Computed values

We ran r2SCAN on Sc3AuO6 [No. 2] and found that its r.m.s. amplitude of vibration of gold parallel to the a axis at 298 K is 0.061 angstrom, its root-mean-square displacement of gold atoms along b at 298 K is 0.051 angstrom, its square root of the c-axis mean-square displacement (MSD) of Au at 298 K is 0.056 angstrom, its r.m.s. amplitude of vibration of scandium parallel to the a axis at 298 K is 0.062 angstrom, its root-mean-square displacement of scandium atoms along b at 298 K is 0.069 angstrom and its square root of the c-axis mean-square displacement (MSD) of Sc at 298 K is 0.073 angstrom.
We ran r2SCAN on Ir3ZrB4 [No. 176] and found that its square root of the c-axis mean-square displacement (MSD) of Zr at 298 K is 0.055 angstrom, its square root of the mean-square displacement (MSD) of Zr along an axis normal to c at 298 K is 0.054 angstrom, its square root of the c-axis mean-square displacement (MSD) of Ir at 298 K is 0.054 angstrom, its square root of the mean-square displacement (MSD) of Ir along an axis normal to c at 298 K is 0.055 angstrom, its square root of the c-axis mean-square displacement (MSD) of B at 298 K is 0.075 angstrom and its square root of the mean-square displacement (MSD) of B along an axis normal to c at 298 K is 0.077 angstrom.
We ran r2SCAN+rVV10 on Gd7CoI12 [P1] and found that its r.m.s. amplitude of vibration of gadolinium parallel to the a axis at 298 K is 0.112 angstrom, its root-mean-square displacement of gadolinium atoms along b at 298 K is 0.112 angstrom, its square root of the c-axis mean-square displacement (MSD) of Gd at 298 K is 0.110 angstrom, its r.m.s. amplitude of vibration of cobalt parallel to the a axis at 298 K is 0.095 angstrom, its root-mean-square displacement of cobalt atoms along b at 298 K is 0.094 angstrom and its square root of the c-axis mean-square displacement (MSD) of Co at 298 K is 0.093 angstrom.
When Nb2Ir2GaSb [I-42d] is calculated with r2SCAN, the square root of the c-axis mean-square displacement (MSD) of Sb at 298 K is 0.061 angstrom and the square root of the mean-square displacement (MSD) of Sb along an axis normal to c at 298 K is 0.060 angstrom.